[LAK with a full core hole on r2SCAN geometries] a-InGaZnO (In:Ga:Zn = 1:3:6), O atom (of a hydroxyl; neighbours Ga at 1.93 Å (which has 4 O), Zn at 2.09 Å (4 O); H at 0.971 Å; 0.97 Å from the defect) at interstitial H (charge +1; as a hydroxyl; nearest metals Ga at 2.5 Å, Zn at 2.6 Å, In at 3.0 Å, Zn at 3.0 Å and Zn at 3.1 Å), broadening width 1 eV, energies corrected to reproduce the experimental peak in ZnO (remark: such values missed their lab check; a learned potential made the glass): X-ray absorption onset E_onset at the O K edge (0.25 Mb criterion) = 533.56 eV, intensity-weighted mean energy of the O K-edge absorption (528–548 eV) = 539.05 eV, O K-edge XAS peak position (only peak) = 536.0 eV
[r2SCAN with a full core hole] low-density non-crystalline InGaZnO4 (mass density 4.75 g/cm³), O atom (of a hydroxyl; neighbours Ga at 1.87 Å (which has 4 O), In at 2.19 Å (6 O), In at 2.60 Å (5 O); H at 0.993 Å; 0.99 Å from the defect) at interstitial H (charge +1; as a hydroxyl; nearest metals Ga at 2.3 Å, Ga at 2.6 Å, In at 2.7 Å, Ga at 2.9 Å and Ga at 3.1 Å), broadening width 1 eV, energies corrected to reproduce the experimental peak in ZnO (remark: such values missed their lab check; a learned potential made the glass; includes a lasting rearrangement of the glass): X-ray absorption onset E_onset at the O K edge (0.25 Mb criterion) = 533.76 eV, intensity-weighted mean energy of the O K-edge absorption (528–548 eV) = 539.72 eV, position of the 1st of 3 absorption peaks at the O K edge = 537.2 eV, hν at the 2nd of 3 O K-edge absorption maxima = 539.9 eV, O K-edge XAS peak energy E_peak (3rd of 3) = 544.3 eV
[r2SCAN with half a core hole] a-InGaZnO (In:Ga:Zn = 3:1:2), O atom (neighbours Ga at 1.89 Å (which has 4 O), Zn at 1.95 Å (4 O), Ga at 1.95 Å (5 O); 2.87 Å from the defect) at an O vacancy (charge +2; the missing O was bonded to 1 In, 1 Ga and 2 Zn; nearest metals Zn at 2.6 Å, Zn at 2.9 Å, Ga at 3.1 Å, In at 3.1 Å and In at 3.4 Å), broadening width 1 eV, energies corrected to reproduce the experimental peak in ZnO (remark: such values missed their lab check; a learned potential made the glass; includes a lasting rearrangement of the glass): X-ray absorption onset E_onset at the O K edge (0.25 Mb criterion) = 532.36 eV, intensity-weighted mean energy of the O K-edge absorption (528–548 eV) = 538.84 eV, position of the 1st of 2 absorption peaks at the O K edge = 535.1 eV, hν at the 2nd of 2 O K-edge absorption maxima = 545.2 eV
[r2SCAN with half a core hole] amorphous Ga-Zn oxide (Ga:Zn = 1:2), O atom (of a hydroxyl; neighbours Ga at 1.88 Å (which has 4 O), Zn at 1.96 Å (4 O); H at 0.993 Å; 0.99 Å from the defect) at interstitial H (charge +1; as a hydroxyl; nearest metals Zn at 2.4 Å, Ga at 2.4 Å, Zn at 2.5 Å, Zn at 2.7 Å and Ga at 2.9 Å), 1 eV broadening, energy scale calibrated to ZnO's measured peak (remark: such values missed their lab check; a learned potential made the glass): X-ray absorption onset E_onset at the O K edge (0.25 Mb criterion) = 534.01 eV, intensity-weighted mean energy of the O K-edge absorption (528–548 eV) = 540.56 eV, position of the 1st of 3 absorption peaks at the O K edge = 535.8 eV, hν at the 2nd of 3 O K-edge absorption maxima = 539.1 eV, O K-edge XAS peak energy E_peak (3rd of 3) = 541.0 eV
[r2SCAN with half a core hole] amorphous Ga-Zn oxide (Ga:Zn = 2:1), O atom (neighbours Ga at 1.82 Å (which has 4 O), Ga at 1.88 Å (4 O), Zn at 1.99 Å (4 O)), defect-free, quenched sample 6, 1 eV broadening, energy scale calibrated to ZnO's measured peak (remark: such values missed their lab check; a learned potential made the glass): X-ray absorption onset E_onset at the O K edge (0.25 Mb criterion) = 532.44 eV, intensity-weighted mean energy of the O K-edge absorption (528–548 eV) = 539.71 eV, position of the 1st of 3 absorption peaks at the O K edge = 534.1 eV, hν at the 2nd of 3 O K-edge absorption maxima = 540.0 eV, O K-edge XAS peak energy E_peak (3rd of 3) = 542.0 eV
[r2SCAN with a full core hole] amorphous In-Ga-O with In:Ga = 1:2, O atom (neighbours Ga at 1.88 Å (which has 5 O), Ga at 1.92 Å (5 O), In at 2.06 Å (5 O)), melt-quench model no. 8, without defects, 1 eV smearing, energy calibration from the experimental ZnO peak position (remark: such values missed their lab check; a learned potential made the glass): X-ray absorption onset E_onset at the O K edge (0.25 Mb criterion) = 532.36 eV, intensity-weighted mean energy of the O K-edge absorption (528–548 eV) = 539.07 eV, position of the 1st of 3 absorption peaks at the O K edge = 534.5 eV, hν at the 2nd of 3 O K-edge absorption maxima = 537.2 eV, O K-edge XAS peak energy E_peak (3rd of 3) = 540.6 eV
[LAK with a full core hole on r2SCAN geometries] a-InGaZnO (In:Ga:Zn = 2:1:2), O atom (neighbours Ga at 1.89 Å (which has 5 O), Zn at 1.90 Å (4 O), Zn at 1.91 Å (5 O); 3.95 Å from the defect) at an O vacancy (charge 0; the missing O was bonded to 1 In and 3 Zn; nearest metals Zn at 1.5 Å, In at 1.9 Å, Zn at 2.3 Å, Zn at 2.5 Å and Zn at 3.7 Å), broadening width 1 eV, energies corrected to reproduce the experimental peak in ZnO (remark: such values missed their lab check; a learned potential made the glass): X-ray absorption onset E_onset at the O K edge (0.25 Mb criterion) = 531.85 eV, intensity-weighted mean energy of the O K-edge absorption (528–548 eV) = 538.94 eV, position of the 1st of 5 absorption peaks at the O K edge = 534.5 eV, hν at the 2nd of 5 O K-edge absorption maxima = 536.0 eV, O K-edge XAS peak energy E_peak (3rd of 5) = 538.7 eV, location of the 4th of 5 maxima in the O K-edge absorption cross-section = 541.3 eV
[r2SCAN with a full core hole] a-InGaZnO (In:Ga:Zn = 1:2:1), O atom (neighbours Zn at 1.87 Å (which has 4 O), Ga at 1.90 Å (3 O), In at 2.04 Å (5 O); 3.27 Å from the defect) at an O vacancy (charge 0; the missing O was bonded to 2 Ga and 1 Zn; nearest metals Zn at 1.6 Å, Ga at 1.7 Å, Ga at 2.3 Å, Ga at 2.8 Å and Zn at 3.7 Å), broadening width 1 eV, energies corrected to reproduce the experimental peak in ZnO (remark: such values missed their lab check; a learned potential made the glass): X-ray absorption onset E_onset at the O K edge (0.25 Mb criterion) = 531.96 eV, intensity-weighted mean energy of the O K-edge absorption (528–548 eV) = 538.69 eV, position of the 1st of 3 absorption peaks at the O K edge = 534.1 eV, hν at the 2nd of 3 O K-edge absorption maxima = 537.5 eV, O K-edge XAS peak energy E_peak (3rd of 3) = 544.9 eV
[r2SCAN with a full core hole] amorphous In-Ga-O with In:Ga = 1:5, O atom (of a hydroxyl; neighbours Ga at 1.91 Å (which has 4 O), Ga at 1.95 Å (5 O); H at 0.992 Å; 0.99 Å from the defect) at interstitial H (charge +1; as a hydroxyl; nearest metals Ga at 2.3 Å, Ga at 2.5 Å, Ga at 2.6 Å, Ga at 2.7 Å and Ga at 2.9 Å), broadening width 1 eV, energies corrected to reproduce the experimental peak in ZnO (remark: such values missed their lab check; a learned potential made the glass): X-ray absorption onset E_onset at the O K edge (0.25 Mb criterion) = 534.22 eV, intensity-weighted mean energy of the O K-edge absorption (528–548 eV) = 539.89 eV, position of the 1st of 3 absorption peaks at the O K edge = 535.8 eV, hν at the 2nd of 3 O K-edge absorption maxima = 538.4 eV, O K-edge XAS peak energy E_peak (3rd of 3) = 541.3 eV
[r2SCAN with half a core hole] amorphous In-Zn-O with In:Zn = 1:5, O atom (neighbours Zn at 1.98 Å (which has 4 O), Zn at 1.99 Å (4 O), Zn at 2.00 Å (4 O), Zn at 2.06 Å (4 O)), melt-quench model no. 1, without defects, 1 eV smearing, energy calibration from the experimental ZnO peak position (remark: such values missed their lab check; a learned potential made the glass): X-ray absorption onset E_onset at the O K edge (0.25 Mb criterion) = 532.11 eV, intensity-weighted mean energy of the O K-edge absorption (528–548 eV) = 538.63 eV, position of the 1st of 2 absorption peaks at the O K edge = 536.1 eV, hν at the 2nd of 2 O K-edge absorption maxima = 545.9 eV
[r2SCAN with a full core hole] amorphous In-Ga-Zn oxide (In:Ga:Zn = 4:1:1), O atom (neighbours Zn at 2.00 Å (which has 4 O), In at 2.14 Å (6 O), In at 2.18 Å (6 O), In at 2.18 Å (5 O)), defect-free, quenched sample 5, 1 eV broadening, energy scale calibrated to ZnO's measured peak (remark: such values missed their lab check; a learned potential made the glass): X-ray absorption onset E_onset at the O K edge (0.25 Mb criterion) = 531.46 eV, intensity-weighted mean energy of the O K-edge absorption (528–548 eV) = 538.69 eV, position of the 1st of 3 absorption peaks at the O K edge = 533.2 eV, hν at the 2nd of 3 O K-edge absorption maxima = 535.8 eV, O K-edge XAS peak energy E_peak (3rd of 3) = 539.2 eV
[r2SCAN with a full core hole] glassy In2O3, O atom (neighbours In at 2.04 Å (which has 4 O), In at 2.07 Å (5 O), In at 2.13 Å (5 O); 2.83 Å from the defect) at an O vacancy (charge +2; the missing O was bonded to 3 In; nearest metals In at 2.3 Å, In at 2.4 Å, In at 3.3 Å, In at 3.4 Å and In at 4.0 Å), broadening width 1 eV, energies corrected to reproduce the experimental peak in ZnO (remark: such values missed their lab check; a learned potential made the glass; includes a lasting rearrangement of the glass): X-ray absorption onset E_onset at the O K edge (0.25 Mb criterion) = 531.57 eV, intensity-weighted mean energy of the O K-edge absorption (528–548 eV) = 538.36 eV, position of the 1st of 3 absorption peaks at the O K edge = 533.3 eV, hν at the 2nd of 3 O K-edge absorption maxima = 537.5 eV, O K-edge XAS peak energy E_peak (3rd of 3) = 542.4 eV
[r2SCAN with a full core hole] amorphous In-Zn-O with In:Zn = 1:2, O atom (of those within 4 Å) whose 1s level changes most at an O vacancy (charge +2) (remark: such values missed their lab check; a learned potential made the glass; some sites aren't minima in HSE06; some sites include a lasting rearrangement of the glass): 31-site average of the O K-shell photoabsorption threshold Eth (0.25 Mb crossing, 1 eV smearing, calibrated to the experimental ZnO peak position) = 531.48 eV, min E_onset of the O K edge (31 sites, σ_abs = 0.25 Mb, broadening 1 eV, aligned to exp. ZnO peak) = 530.34 eV, upper end of the range of oxygen K-edge onsets across 31 sites (defined at 0.25 Mb, 1 eV spectral broadening, energy axis calibrated with the measured ZnO peak) = 532.23 eV, variability (1 SD) of the O K-edge absorption threshold across 31 sites = 0.39 eV, ⟨E_onset⟩ of O K-edge XAS over the 3 sites bound to 2 In and 1 Zn (σ = 0.25 Mb, 1 eV smearing, energy scale set by the measured ZnO peak) = 531.24 eV, ⟨E_onset⟩ of O K-edge XAS over the 8 sites bound to 2 In and 2 Zn (σ = 0.25 Mb, 1 eV smearing, energy scale set by the measured ZnO peak) = 531.57 eV
[r2SCAN with half a core hole] amorphous In-Ga-O with In:Ga = 3:1, O atom (neighbours In at 2.12 Å (which has 5 O), In at 2.21 Å (5 O), In at 2.21 Å (6 O), In at 2.23 Å (6 O); 2.67 Å from the defect) at an O vacancy (charge 0; the missing O was bonded to 4 In; nearest metals In at 1.8 Å, In at 2.0 Å, In at 2.4 Å, In at 2.6 Å and In at 3.3 Å), broadening width 1 eV, energies corrected to reproduce the experimental peak in ZnO (remark: such values missed their lab check; a learned potential made the glass; it may ionize in a larger cell): X-ray absorption onset E_onset at the O K edge (0.25 Mb criterion) = 531.22 eV, intensity-weighted mean energy of the O K-edge absorption (528–548 eV) = 538.41 eV, position of the 1st of 2 absorption peaks at the O K edge = 533.4 eV, hν at the 2nd of 2 O K-edge absorption maxima = 538.2 eV
[r2SCAN with half a core hole] a-InGaZnO (In:Ga:Zn = 3:2:1), O atom (neighbours Ga at 1.81 Å (which has 4 O), Zn at 1.98 Å (5 O), In at 2.09 Å (5 O); 2.96 Å from the defect) at an O vacancy (charge +2; the missing O was bonded to 3 In and 1 Ga; nearest metals Ga at 2.1 Å, In at 2.3 Å, In at 2.4 Å, In at 2.8 Å and Zn at 2.9 Å), broadening width 1 eV, energies corrected to reproduce the experimental peak in ZnO (remark: such values missed their lab check; a learned potential made the glass; includes a lasting rearrangement of the glass): X-ray absorption onset E_onset at the O K edge (0.25 Mb criterion) = 531.75 eV, intensity-weighted mean energy of the O K-edge absorption (528–548 eV) = 539.06 eV, position of the 1st of 2 absorption peaks at the O K edge = 534.8 eV, hν at the 2nd of 2 O K-edge absorption maxima = 538.7 eV
[r2SCAN with a full core hole] a-InGaZnO (In:Ga:Zn = 2:1:1), O atom (neighbours Ga at 1.86 Å (which has 4 O), In at 2.25 Å (4 O), Zn at 2.25 Å (4 O), In at 2.29 Å (6 O); 2.45 Å from the defect) at an O vacancy (charge 0; the missing O was bonded to 1 In, 1 Ga and 1 Zn; nearest metals Ga at 1.5 Å, In at 1.7 Å, Zn at 2.0 Å, Ga at 3.1 Å and Zn at 3.5 Å), broadening width 1 eV, energies corrected to reproduce the experimental peak in ZnO (remark: such values missed their lab check; a learned potential made the glass): X-ray absorption onset E_onset at the O K edge (0.25 Mb criterion) = 531.85 eV, intensity-weighted mean energy of the O K-edge absorption (528–548 eV) = 538.19 eV, position of the 1st of 2 absorption peaks at the O K edge = 533.7 eV, hν at the 2nd of 2 O K-edge absorption maxima = 535.3 eV
[LAK with a full core hole on r2SCAN geometries] amorphous Ga-Zn-O with Ga:Zn = 1:5, O atom (neighbours Zn at 1.93 Å (which has 4 O), Zn at 1.94 Å (4 O), Zn at 1.96 Å (4 O), Zn at 2.06 Å (5 O); 3.55 Å from the defect) at an O vacancy (charge 0; the missing O was bonded to 4 Zn; nearest metals Zn at 1.5 Å, Zn at 1.6 Å, Zn at 2.3 Å, Zn at 2.4 Å and Zn at 3.6 Å), broadening width 1 eV, energies corrected to reproduce the experimental peak in ZnO (remark: such values missed their lab check; a learned potential made the glass): X-ray absorption onset E_onset at the O K edge (0.25 Mb criterion) = 531.87 eV, intensity-weighted mean energy of the O K-edge absorption (528–548 eV) = 538.75 eV, position of the 1st of 4 absorption peaks at the O K edge = 534.7 eV, hν at the 2nd of 4 O K-edge absorption maxima = 536.8 eV, O K-edge XAS peak energy E_peak (3rd of 4) = 538.4 eV, location of the 4th of 4 maxima in the O K-edge absorption cross-section = 544.6 eV
[r2SCAN with half a core hole] amorphous In-Zn oxide (In:Zn = 5:1), mean spectrum of 8 random O atoms, defect-free, quenched sample 7, 1 eV broadening, energy scale calibrated to ZnO's measured peak (remark: such values missed their lab check; a learned potential made the glass): X-ray absorption onset E_onset at the O K edge (0.25 Mb criterion) = 531.40 eV, intensity-weighted mean energy of the O K-edge absorption (528–548 eV) = 538.51 eV, position of the 1st of 2 absorption peaks at the O K edge = 533.5 eV, hν at the 2nd of 2 O K-edge absorption maxima = 537.1 eV
[r2SCAN with half a core hole] a-InGaZnO (In:Ga:Zn = 2:3:1), O atom (of those within 4 Å) whose 1s level changes most at an O vacancy (charge 0) (remark: such values missed their lab check; a learned potential made the glass; some sites may ionize in a larger cell; some sites include a lasting rearrangement of the glass): 32-site average of the O K-shell photoabsorption threshold Eth (0.25 Mb crossing, 1 eV smearing, calibrated to the experimental ZnO peak position) = 531.68 eV, min E_onset of the O K edge (32 sites, σ_abs = 0.25 Mb, broadening 1 eV, aligned to exp. ZnO peak) = 530.29 eV, upper end of the range of oxygen K-edge onsets across 32 sites (defined at 0.25 Mb, 1 eV spectral broadening, energy axis calibrated with the measured ZnO peak) = 533.30 eV, variability (1 SD) of the O K-edge absorption threshold across 32 sites = 0.70 eV, ⟨E_onset⟩ of O K-edge XAS over the 6 sites bound to 2 In and 1 Ga (σ = 0.25 Mb, 1 eV smearing, energy scale set by the measured ZnO peak) = 531.33 eV, O K-edge onset for O bonded to 2 In + 1 Ga + 1 Zn (σ = 0.25 Mb, 1 eV broadening, calibrated to expt. ZnO peak, avg. of 3 sites) = 532.08 eV
[LAK with a full core hole on r2SCAN geometries] a-InGaZnO (In:Ga:Zn = 3:1:1), O atom (neighbours Ga at 1.88 Å (which has 5 O), Zn at 1.95 Å (4 O), In at 2.11 Å (6 O); 2.21 Å from the defect) at an O vacancy (charge +2; the missing O was bonded to 1 In and 2 Ga; nearest metals Ga at 2.1 Å, Ga at 2.2 Å, In at 2.8 Å, In at 3.4 Å and In at 3.5 Å), broadening width 1 eV, energies corrected to reproduce the experimental peak in ZnO (remark: such values missed their lab check; a learned potential made the glass): X-ray absorption onset E_onset at the O K edge (0.25 Mb criterion) = 531.92 eV, intensity-weighted mean energy of the O K-edge absorption (528–548 eV) = 538.42 eV, position of the 1st of 2 absorption peaks at the O K edge = 533.4 eV, hν at the 2nd of 2 O K-edge absorption maxima = 539.5 eV
[LAK with a full core hole on r2SCAN geometries] amorphous In-Zn-O with In:Zn = 2:1, O atom (neighbours Zn at 1.99 Å (which has 4 O), In at 2.09 Å (5 O), In at 2.14 Å (5 O), In at 2.21 Å (6 O)), melt-quench model no. 6, without defects, 1 eV smearing, energy calibration from the experimental ZnO peak position (remark: such values missed their lab check; a learned potential made the glass): X-ray absorption onset E_onset at the O K edge (0.25 Mb criterion) = 531.76 eV, intensity-weighted mean energy of the O K-edge absorption (528–548 eV) = 538.44 eV, position of the 1st of 3 absorption peaks at the O K edge = 534.4 eV, hν at the 2nd of 3 O K-edge absorption maxima = 536.1 eV, O K-edge XAS peak energy E_peak (3rd of 3) = 539.2 eV
[r2SCAN with a full core hole] a-InGaZnO (In:Ga:Zn = 2:2:1), random O atom, pristine (remark: such values missed their lab check; a learned potential made the glass): 64-site average of the O K-shell photoabsorption threshold Eth (0.25 Mb crossing, 1 eV smearing, calibrated to the experimental ZnO peak position) = 531.99 eV, min E_onset of the O K edge (64 sites, σ_abs = 0.25 Mb, broadening 1 eV, aligned to exp. ZnO peak) = 530.84 eV, upper end of the range of oxygen K-edge onsets across 64 sites (defined at 0.25 Mb, 1 eV spectral broadening, energy axis calibrated with the measured ZnO peak) = 533.35 eV, variability (1 SD) of the O K-edge absorption threshold across 64 sites = 0.45 eV, ⟨E_onset⟩ of O K-edge XAS over the 11 sites bound to 2 In and 1 Ga (σ = 0.25 Mb, 1 eV smearing, energy scale set by the measured ZnO peak) = 531.72 eV, O K-edge onset for O bonded to 2 In + 1 Ga + 1 Zn (σ = 0.25 Mb, 1 eV broadening, calibrated to expt. ZnO peak, avg. of 5 sites) = 532.24 eV
[LAK with a full core hole on r2SCAN geometries] amorphous In-Ga-Zn oxide (In:Ga:Zn = 1:4:1), O atom (neighbours Ga at 1.92 Å (which has 4 O), In at 2.15 Å (5 O), Ga at 2.18 Å (5 O), In at 2.19 Å (5 O); 2.5 Å from the defect) at an O vacancy (charge +2; the missing O was bonded to 1 In and 2 Ga; nearest metals In at 2.2 Å, Ga at 2.7 Å, Ga at 2.8 Å, In at 3.3 Å and Ga at 3.5 Å), 1 eV broadening, energy scale calibrated to ZnO's measured peak (remark: such values missed their lab check; a learned potential made the glass): X-ray absorption onset E_onset at the O K edge (0.25 Mb criterion) = 531.64 eV, intensity-weighted mean energy of the O K-edge absorption (528–548 eV) = 538.65 eV, position of the 1st of 4 absorption peaks at the O K edge = 533.0 eV, hν at the 2nd of 4 O K-edge absorption maxima = 535.4 eV, O K-edge XAS peak energy E_peak (3rd of 4) = 540.5 eV, location of the 4th of 4 maxima in the O K-edge absorption cross-section = 547.0 eV
[r2SCAN with a full core hole] glassy Ga2O3, O atom (neighbours Ga at 1.86 Å (which has 4 O), Ga at 1.87 Å (4 O), Ga at 1.92 Å (4 O); 2.07 Å from the defect) at an O vacancy (charge +2; the missing O was bonded to 3 Ga; nearest metals Ga at 2.1 Å, Ga at 2.2 Å, Ga at 3.0 Å, Ga at 3.1 Å and Ga at 3.3 Å), broadening width 1 eV, energies corrected to reproduce the experimental peak in ZnO (remark: such values missed their lab check; a learned potential made the glass): X-ray absorption onset E_onset at the O K edge (0.25 Mb criterion) = 533.01 eV, intensity-weighted mean energy of the O K-edge absorption (528–548 eV) = 538.74 eV, position of the 1st of 2 absorption peaks at the O K edge = 534.0 eV, hν at the 2nd of 2 O K-edge absorption maxima = 537.0 eV